Relaxed structures from a DFT study of atomic I adsorbed on Si-terminated tetragonal MoSi2(112) precovered with 9.7 CO per nm²

They can include metastable forms and reference structures, such as a clean host or a free molecule. Learned potentials proposed many of the starting structures, and made any amorphous part.

A slab (C12IMo24O12Si60), relaxed in rev-vdW-DF2 with the first 48 atoms held:
109
Lattice="12.8556 0 0 -3.222 9.6417 0 0 0 25" pbc="T T F"
Si 3.178 3.18 6
Si 9.606 3.18 6
Si -0.039 6.394 6
Si 6.389 6.394 6
Si 3.172 9.608 6
Si 9.6 9.608 6
Si 5.609 2.397 6.673
Si 12.036 2.397 6.673
Si 2.392 5.611 6.673
Si 8.82 5.611 6.673
Si -0.825 8.825 6.673
Si 5.603 8.825 6.673
Mo 1.581 1.583 7.321
Mo 8.009 1.583 7.321
Mo 4.793 4.797 7.321
Mo 11.22 4.797 7.321
Mo 1.576 8.011 7.321
Mo 8.004 8.011 7.321
Si 3.982 0.769 7.968
Si 10.41 0.769 7.968
Si 0.765 3.983 7.968
Si 7.193 3.983 7.968
Si 3.977 7.197 7.968
Si 10.404 7.197 7.968
Si 3.196 3.199 8.641
Si 9.624 3.199 8.641
Si -0.02 6.413 8.641
Si 6.407 6.413 8.641
Si 3.191 9.627 8.641
Si 9.619 9.627 8.641
Mo 5.597 2.385 9.289
Mo 12.024 2.385 9.289
Mo 2.38 5.599 9.289
Mo 8.808 5.599 9.289
Mo -0.836 8.813 9.289
Mo 5.591 8.813 9.289
Si 1.57 1.571 9.937
Si 7.997 1.571 9.937
Si 4.781 4.785 9.937
Si 11.209 4.785 9.937
Si 1.564 7.999 9.937
Si 7.992 7.999 9.937
Si 4 0.787 10.609
Si 10.428 0.787 10.609
Si 0.784 4.001 10.609
Si 7.212 4.001 10.609
Si 3.995 7.215 10.609
Si 10.423 7.215 10.609
Mo 9.613 9.615 11.245
Mo 3.226 3.226 11.28
Mo 9.616 3.166 11.32
Mo -0.049 6.424 11.309
Mo 6.39 6.422 11.293
Mo 3.167 9.571 11.283
Si 2.41 5.593 11.825
Si 5.518 8.912 11.824
Si -0.884 8.867 11.946
Si 5.607 2.377 12.013
Si 8.841 5.547 11.951
Si 12.059 2.32 12.063
Si 8.186 7.998 12.358
Si -1.603 4.809 12.633
Si 4.898 4.781 12.559
Si 1.595 8.041 12.637
Si 7.965 1.546 12.777
Si 1.456 1.48 12.945
Mo 3.976 0.74 13.128
Mo 10.365 0.67 13.214
Mo 0.845 4.089 13.168
Mo 7.316 4.038 13.286
Mo 3.983 7.162 13.354
Mo 10.422 7.256 13.355
Si 3.182 3.115 13.832
Si 9.758 3.161 13.845
Si -0.007 6.372 13.82
Si 6.363 7.739 13.788
Si 6.362 0.124 13.873
Si 9.156 9.311 14.29
Si 2.393 5.567 14.371
Si 8.173 6.167 14.434
Si -0.705 9.068 14.676
Si 5.693 5.38 14.848
C 0.691 0.985 14.867
Si -0.061 2.74 15.007
C 9.641 0.63 15.081
C 7.385 3.212 15.121
C 10.561 6.571 15.237
C 4.264 3.316 15.336
C 3.947 7.783 15.27
Si 4.558 1.555 15.384
C 0.284 7.608 15.357
C 10.918 3.15 15.503
O 1.677 0.461 15.757
O 4.749 4.441 15.937
C 7.143 6.099 16.129
C 8.748 8.823 16.148
O 9.238 0.562 16.171
O 7.418 2.832 16.218
C 2.259 5.542 16.318
O 10.671 6.23 16.348
O 0.819 7.262 16.4
O 4.012 7.96 16.421
O 10.462 3.284 16.608
C 0.556 2.834 16.867
O 7.16 6.285 17.299
O 8.762 8.77 17.289
O 2.375 5.259 17.42
I 4.954 0.675 17.635
O 0.853 2.692 17.955

A slab (C12IMo24O12Si60), relaxed in rev-vdW-DF2 with the first 48 atoms held:
109
Lattice="12.8556 0 0 -3.222 9.6417 0 0 0 25" pbc="T T F"
Si 3.178 3.18 6
Si 9.606 3.18 6
Si -0.039 6.394 6
Si 6.389 6.394 6
Si 3.172 9.608 6
Si 9.6 9.608 6
Si 5.609 2.397 6.673
Si 12.036 2.397 6.673
Si 2.392 5.611 6.673
Si 8.82 5.611 6.673
Si -0.825 8.825 6.673
Si 5.603 8.825 6.673
Mo 1.581 1.583 7.321
Mo 8.009 1.583 7.321
Mo 4.793 4.797 7.321
Mo 11.22 4.797 7.321
Mo 1.576 8.011 7.321
Mo 8.004 8.011 7.321
Si 3.982 0.769 7.968
Si 10.41 0.769 7.968
Si 0.765 3.983 7.968
Si 7.193 3.983 7.968
Si 3.977 7.197 7.968
Si 10.404 7.197 7.968
Si 3.196 3.199 8.641
Si 9.624 3.199 8.641
Si -0.02 6.413 8.641
Si 6.407 6.413 8.641
Si 3.191 9.627 8.641
Si 9.619 9.627 8.641
Mo 5.597 2.385 9.289
Mo 12.024 2.385 9.289
Mo 2.38 5.599 9.289
Mo 8.808 5.599 9.289
Mo -0.836 8.813 9.289
Mo 5.591 8.813 9.289
Si 1.57 1.571 9.937
Si 7.997 1.571 9.937
Si 4.781 4.785 9.937
Si 11.209 4.785 9.937
Si 1.564 7.999 9.937
Si 7.992 7.999 9.937
Si 4 0.787 10.609
Si 10.428 0.787 10.609
Si 0.784 4.001 10.609
Si 7.212 4.001 10.609
Si 3.995 7.215 10.609
Si 10.423 7.215 10.609
Mo 3.235 3.172 11.326
Mo 9.588 3.176 11.32
Mo -0.042 6.428 11.301
Mo 6.389 6.418 11.297
Mo 3.16 9.61 11.34
Mo 9.623 9.621 11.267
Si 5.531 8.907 11.805
Si 5.62 2.381 11.937
Si 2.385 5.599 11.87
Si 8.838 5.569 11.901
Si 12.011 2.347 11.997
Si -0.847 8.818 11.957
Si 8.186 8.037 12.422
Si 4.853 4.813 12.554
Si 11.234 4.813 12.641
Si 1.567 7.99 12.648
Si 1.561 1.563 12.668
Si 8.036 1.595 12.696
Mo 0.794 4.016 13.092
Mo 10.373 0.685 13.23
Mo 7.258 4.062 13.344
Mo -2.418 7.243 13.283
Mo 4.018 0.807 13.37
Mo 3.967 7.131 13.403
Si 0.056 6.293 13.839
Si 6.314 7.86 13.804
Si 3.089 3.117 13.878
Si 9.838 3.091 13.866
Si 3.173 9.562 13.862
Si 12.655 0.012 14.235
Si 8.122 6.334 14.372
Si 2.496 5.304 14.496
Si 5.588 2.613 14.608
Si -0.979 8.964 14.644
Si -0.033 2.426 14.779
Si 5.62 5.508 14.902
C 10.535 6.416 15.114
C 10.095 0.384 15.212
C 8.018 3.789 15.199
C 3.821 7.743 15.324
C 4.091 0.636 15.381
C 6.722 1.252 15.419
C 0.197 7.601 15.38
C 11.108 3.012 15.559
C 5.088 3.91 16.024
C -2.595 9.233 15.963
C 7.11 6.395 16.067
O 10.619 5.993 16.197
O 9.992 0.215 16.355
O 8.217 3.713 16.35
C 2.517 5.21 16.421
O 0.712 7.343 16.428
O 4.178 0.599 16.543
O 7.26 1.068 16.456
O 3.836 7.996 16.459
O 10.77 3.146 16.681
I 1.403 2.623 16.926
O -2.744 8.863 17.078
O 4.952 3.765 17.201
O 7.132 6.805 17.177
O 2.807 5.599 17.462

A slab (C12IMo24O12Si60), relaxed in rev-vdW-DF2 with the first 48 atoms held:
109
Lattice="12.8556 0 0 -3.222 9.6417 0 0 0 25" pbc="T T F"
Si 3.178 3.18 6
Si 9.606 3.18 6
Si -0.039 6.394 6
Si 6.389 6.394 6
Si 3.172 9.608 6
Si 9.6 9.608 6
Si 5.609 2.397 6.673
Si 12.036 2.397 6.673
Si 2.392 5.611 6.673
Si 8.82 5.611 6.673
Si -0.825 8.825 6.673
Si 5.603 8.825 6.673
Mo 1.581 1.583 7.321
Mo 8.009 1.583 7.321
Mo 4.793 4.797 7.321
Mo 11.22 4.797 7.321
Mo 1.576 8.011 7.321
Mo 8.004 8.011 7.321
Si 3.982 0.769 7.968
Si 10.41 0.769 7.968
Si 0.765 3.983 7.968
Si 7.193 3.983 7.968
Si 3.977 7.197 7.968
Si 10.404 7.197 7.968
Si 3.196 3.199 8.641
Si 9.624 3.199 8.641
Si -0.02 6.413 8.641
Si 6.407 6.413 8.641
Si 3.191 9.627 8.641
Si 9.619 9.627 8.641
Mo 5.597 2.385 9.289
Mo 12.024 2.385 9.289
Mo 2.38 5.599 9.289
Mo 8.808 5.599 9.289
Mo -0.836 8.813 9.289
Mo 5.591 8.813 9.289
Si 1.57 1.571 9.937
Si 7.997 1.571 9.937
Si 4.781 4.785 9.937
Si 11.209 4.785 9.937
Si 1.564 7.999 9.937
Si 7.992 7.999 9.937
Si 4 0.787 10.609
Si 10.428 0.787 10.609
Si 0.784 4.001 10.609
Si 7.212 4.001 10.609
Si 3.995 7.215 10.609
Si 10.423 7.215 10.609
Mo 3.201 3.173 11.23
Mo 0.003 0.001 11.293
Mo 9.587 3.169 11.29
Mo -0.062 6.435 11.277
Mo 6.429 6.421 11.302
Mo 3.183 9.605 11.286
Si 8.873 5.535 11.8
Si -0.791 2.387 11.898
Si 5.557 2.386 11.89
Si 2.42 5.556 11.906
Si -0.854 8.83 11.877
Si 5.557 8.831 11.922
Si 8.008 8.225 12.411
Si 11.22 4.826 12.639
Si 1.609 7.98 12.612
Si 8.02 1.593 12.718
Si 1.598 1.76 12.663
Si 4.558 4.661 12.915
Mo 0.708 4.099 13.113
Mo 4.033 0.579 13.319
Mo 10.446 0.845 13.31
Mo 10.38 7.199 13.273
Mo 7.198 3.984 13.374
Mo 4.06 7.255 13.364
Si 6.515 0.075 13.812
Si 9.617 3.301 13.778
Si -0.088 6.411 13.819
Si 7.833 6.369 13.781
Si 12.814 0.036 14.112
C 1.815 0.956 14.391
Si 5.271 2.496 14.412
Si 6.318 8.235 14.412
Si 2.107 5.923 14.45
Si 11.863 2.937 14.562
Si -0.878 8.744 14.55
C 4.014 3.867 14.768
Si 5.582 5.745 14.902
C 9.609 0.934 15.136
Si 2.157 3.413 15.065
C 10.139 6.383 15.098
C 1.101 9.589 15.212
C 7.677 3.919 15.325
C 3.735 7.665 15.304
O 1.975 1.774 15.52
O 4.619 4.699 15.804
C 9.664 9.126 16.003
C 6.354 7.14 16.111
O 9.06 1.04 16.161
O 10.04 5.923 16.16
C 5.725 2.133 16.261
C 1.989 4.896 16.277
C -1.622 8.706 16.345
O 1.355 9.302 16.323
O 3.624 7.849 16.45
O 7.939 3.944 16.459
O 8.788 9.009 16.803
I 11.798 3.007 17.034
O 6.726 7.15 17.235
O 5.961 2.022 17.365
O 1.733 5.293 17.36
O -1.24 8.52 17.454

A slab (C12IMo24O12Si60), relaxed in rev-vdW-DF2 with the first 48 atoms held:
109
Lattice="12.8556 0 0 -3.222 9.6417 0 0 0 25" pbc="T T F"
Si 3.178 3.18 6
Si 9.606 3.18 6
Si -0.039 6.394 6
Si 6.389 6.394 6
Si 3.172 9.608 6
Si 9.6 9.608 6
Si 5.609 2.397 6.673
Si 12.036 2.397 6.673
Si 2.392 5.611 6.673
Si 8.82 5.611 6.673
Si -0.825 8.825 6.673
Si 5.603 8.825 6.673
Mo 1.581 1.583 7.321
Mo 8.009 1.583 7.321
Mo 4.793 4.797 7.321
Mo 11.22 4.797 7.321
Mo 1.576 8.011 7.321
Mo 8.004 8.011 7.321
Si 3.982 0.769 7.968
Si 10.41 0.769 7.968
Si 0.765 3.983 7.968
Si 7.193 3.983 7.968
Si 3.977 7.197 7.968
Si 10.404 7.197 7.968
Si 3.196 3.199 8.641
Si 9.624 3.199 8.641
Si -0.02 6.413 8.641
Si 6.407 6.413 8.641
Si 3.191 9.627 8.641
Si 9.619 9.627 8.641
Mo 5.597 2.385 9.289
Mo 12.024 2.385 9.289
Mo 2.38 5.599 9.289
Mo 8.808 5.599 9.289
Mo -0.836 8.813 9.289
Mo 5.591 8.813 9.289
Si 1.57 1.571 9.937
Si 7.997 1.571 9.937
Si 4.781 4.785 9.937
Si 11.209 4.785 9.937
Si 1.564 7.999 9.937
Si 7.992 7.999 9.937
Si 4 0.787 10.609
Si 10.428 0.787 10.609
Si 0.784 4.001 10.609
Si 7.212 4.001 10.609
Si 3.995 7.215 10.609
Si 10.423 7.215 10.609
Mo -0.034 6.43 11.218
Mo 3.225 3.181 11.278
Mo 9.611 3.174 11.279
Mo 6.373 6.394 11.277
Mo 3.18 9.583 11.261
Mo 9.609 9.639 11.303
Si 5.687 2.335 11.812
Si 12.049 2.383 11.876
Si -0.825 8.826 11.885
Si 5.552 8.817 11.905
Si 2.29 5.542 11.998
Si 8.829 5.583 12.001
Si -1.595 4.956 12.616
Si 4.672 4.993 12.571
Si 8.05 8.006 12.598
Si 1.549 8.056 12.576
Si 8.038 1.558 12.707
Si 1.598 1.713 12.67
Mo 0.67 3.973 13.143
Mo 4.067 0.779 13.239
Mo 7.26 3.926 13.226
Mo -2.417 7.315 13.24
Mo 10.469 0.834 13.348
Mo 3.866 7.312 13.447
Si 6.512 0.121 13.792
Si 9.662 3.341 13.757
Si 6.731 6.2 13.857
Si 4.838 3.083 13.959
Si -3.154 9.586 14.102
C 11.345 4.135 14.438
Si 6.198 8.438 14.394
C 1.896 0.927 14.481
Si 1.551 5.945 14.472
Si -0.611 8.8 14.471
Si -0.71 2.432 14.566
C 9.482 6.682 14.871
Si -0.811 6.403 15.038
C 9.553 1.133 15.101
C 4.693 0.858 15.159
Si 2.034 3.452 15.219
C 7.241 3.635 15.233
C 3.865 3.912 15.265
C 3.184 7.695 15.292
Si 5.029 6.247 15.448
O 2.073 1.758 15.56
O -1.429 4.931 15.579
O 8.905 6.314 15.815
O 9.013 1.277 16.126
O 4.394 4.849 16.116
C 9.517 9.318 16.175
O 4.894 0.965 16.303
C 5.91 7.745 16.294
C -0.53 7.798 16.269
O 7.233 3.552 16.386
C 1.669 4.973 16.373
O 2.77 8.005 16.351
I -0.704 2.262 17.108
O 9.412 8.61 17.07
O 6.249 8.126 17.368
O -0.324 8.173 17.38
O 1.46 5.356 17.469

A slab (C12Mo24O12Si60), relaxed in rev-vdW-DF2 with the first 48 atoms held:
108
Lattice="12.8556 0 0 -3.222 9.6417 0 0 0 25" pbc="T T F"
Si 3.178 3.18 6
Si 9.606 3.18 6
Si -0.039 6.394 6
Si 6.389 6.394 6
Si 3.172 9.608 6
Si 9.6 9.608 6
Si 5.609 2.397 6.673
Si 12.036 2.397 6.673
Si 2.392 5.611 6.673
Si 8.82 5.611 6.673
Si -0.825 8.825 6.673
Si 5.603 8.825 6.673
Mo 1.581 1.583 7.321
Mo 8.009 1.583 7.321
Mo 4.793 4.797 7.321
Mo 11.22 4.797 7.321
Mo 1.576 8.011 7.321
Mo 8.004 8.011 7.321
Si 3.982 0.769 7.968
Si 10.41 0.769 7.968
Si 0.765 3.983 7.968
Si 7.193 3.983 7.968
Si 3.977 7.197 7.968
Si 10.404 7.197 7.968
Si 3.196 3.199 8.641
Si 9.624 3.199 8.641
Si -0.02 6.413 8.641
Si 6.407 6.413 8.641
Si 3.191 9.627 8.641
Si 9.619 9.627 8.641
Mo 5.597 2.385 9.289
Mo 12.024 2.385 9.289
Mo 2.38 5.599 9.289
Mo 8.808 5.599 9.289
Mo -0.836 8.813 9.289
Mo 5.591 8.813 9.289
Si 1.57 1.571 9.937
Si 7.997 1.571 9.937
Si 4.781 4.785 9.937
Si 11.209 4.785 9.937
Si 1.564 7.999 9.937
Si 7.992 7.999 9.937
Si 4 0.787 10.609
Si 10.428 0.787 10.609
Si 0.784 4.001 10.609
Si 7.212 4.001 10.609
Si 3.995 7.215 10.609
Si 10.423 7.215 10.609
Mo 9.613 9.612 11.238
Mo 3.222 3.227 11.291
Mo 9.617 3.168 11.316
Mo -0.047 6.424 11.304
Mo 6.392 6.42 11.293
Mo 3.17 9.578 11.264
Si 2.401 5.604 11.832
Si 5.513 8.91 11.83
Si 8.845 5.546 11.946
Si -0.876 8.865 11.94
Si 5.609 2.381 12.007
Si 12.062 2.315 12.065
Si 8.186 7.995 12.358
Si -1.593 4.811 12.631
Si 4.89 4.78 12.589
Si 1.596 8.046 12.643
Si 7.97 1.544 12.769
Si 1.466 1.487 12.923
Mo 3.979 0.741 13.108
Mo 10.37 0.672 13.208
Mo 0.832 4.077 13.157
Mo 7.317 4.037 13.286
Mo 3.989 7.174 13.348
Mo -2.418 7.256 13.345
Si 6.362 0.132 13.844
Si 9.761 3.159 13.84
Si 0.029 6.361 13.833
Si 6.368 7.735 13.793
Si 3.183 3.13 13.883
Si 9.166 9.315 14.265
Si 2.498 5.464 14.37
Si 8.215 6.168 14.425
Si -0.725 9.041 14.639
C 0.703 0.984 14.853
Si 5.753 5.413 14.866
Si -0.057 2.732 15.003
C 9.663 0.626 15.081
C 7.357 3.16 15.097
C 10.629 6.575 15.221
C 0.363 7.66 15.33
C 3.887 7.846 15.251
Si 4.498 1.587 15.425
C 4.29 3.36 15.418
C 10.915 3.154 15.502
O 1.687 0.45 15.735
O 4.848 4.454 15.976
C 7.212 6.089 16.138
C 8.762 8.808 16.128
O 9.273 0.555 16.175
O 7.357 2.729 16.176
C 2.36 5.467 16.3
O 10.756 6.239 16.333
O 1.017 7.417 16.327
O 3.924 8.078 16.393
O 10.449 3.298 16.6
C 0.54 2.866 16.858
O 7.26 6.256 17.311
O 8.802 8.764 17.268
O 2.433 5.276 17.424
O 0.778 2.807 17.969
